Computed values

PBEsol run on CsI [Fm-3m], -3% biaxial strain in the (001) plane finished: ρ_calc = 4.080 g/cm3, average nearest-neighbor distance ⟨dNN⟩ = 3.707 Å, minimum first-shell distance around Cs = 3.707 Å, largest Cs–ligand distance in the first coordination shell = 3.846 Å, relative change in the (001) interplanar spacing = 0.638 %; vs measured: unstrained CsI (CsCl type, Pm-3m): density = 4.51 g/cm³
MACE-MPA-0 (machine-learned potential) run on HgCdSe2 [P3m1], at 2 GPa finished: cell volume per atom = 29.3 Å3/atom
SevenNet-0 (machine-learned potential) run on WCeSr2S6 [P4/mmm], pressurized to 2 GPa finished: cell volume per atom = 24.9 Å3/atom
PBE+D2 run on B1-MoN [Fm-3m] finished: density of states N(E) averaged over approximately EF ± 0.2 eV = 0.857 states/eV per atom, ⟨vF⟩ = 5.926 10⁵ m/s
PBE run on V3Se4 [C2/m], -1% biaxial strain in the (001) plane finished: density of states N(E) averaged over approximately EF ± 0.2 eV = 0.505 states/eV per atom, spin polarisation near the Fermi level = 16.15 %, max. atomic spin moment ms = 2.174 μB
PBE run on CdMgS2 [R-3m], -2.4% [11-20] uniaxial strain, lateral dimensions fixed (remark: doubtful) finished: electron effective mass = 0.29 m₀
rev-vdW-DF2 run on Al2In2P3Sb [Amm2], atomic ordering with Imm2 symmetry finished: computed band gap = 0.42 eV
r²SCAN run on PtK2C2 [P-3m1], +2% [11-20] uniaxial strain finished: computed band gap = 1.04 eV